DFT results

Q: What does r2SCAN+rVV10 give for the reaction Hf-O + H2 → Hf-H + H-O of one molecule with one Hf-O bond in amorphous HfSiO4 (at one 2.1 Å bond picked for a low transition state, with the attacked Hf bonded to 5 O, and the leaving O to 3 Hf at angles of 97° and 108° to the bond, in the product) (remark: a learned potential made the glass; the attacked bond doesn't fully break)?
A: The Bader charge on the attacked Hf atom is 2.52 e, the Bader effective charge of the departing O atom is -1.33 e, the Bader charge of the molecule-derived attacking H is -0.53 e and the QTAIM charge of the transferred H atom is 0.66 e.

Task: estimate the r2SCAN+rVV10 result for the reaction Hf-O + H2O → Hf-OH + H-O of one molecule with one Hf-O bond in a-Hf₂Si₂O₅N₂ (at one 1.96 Å bond picked for a low product, with the attacked Hf bonded to 6 O, and the leaving O to 2 Hf at an angle of 147° to the bond, at the transition state) (remark: a learned potential made the glass; other bonds change too; the attacked bond doesn't fully break).
Answer: Bader charge on the attacked Hf atom 2.64 e, Bader effective charge of the departing O atom -1.26 e, q_Bader(O of the molecule) -1.34 e and QTAIM charge of the transferred H atom 0.61 e

Q: What does r2SCAN+rVV10 give for the reaction Hf-O + CH3OH → Hf-OCH3 + H-O of one molecule with one Hf-O bond in amorphous HfO2 (at one 2.4 Å bond picked for a low transition state, with the attacked Hf bonded to 6 O, and the leaving O to 4 Hf at angles of 88°, 122° and 132° to the bond, before the molecule comes) (remark: a learned potential made the glass)?
A: The Bader charge on the attacked Hf atom is 2.65 e and the Bader effective charge of the departing O atom is -1.36 e.

Task: estimate the r2SCAN+rVV10 result for the reaction Hf-O + H2O → Hf-OH + H-O of one molecule with one Hf-O bond in a-HfAl₂O₅ (at one 2 Å bond picked as typical, with the attacked Hf bonded to 7 O, and the leaving O to 1 Al and 2 Hf at angles of 103° and 121° to the bond, in the product) (remark: a learned potential made the glass; other bonds change too; the attacked bond doesn't fully break).
Answer: Bader charge on the attacked Hf atom 2.63 e, Bader effective charge of the departing O atom -1.41 e, q_Bader(O of the molecule) -1.31 e and QTAIM charge of the transferred H atom 0.64 e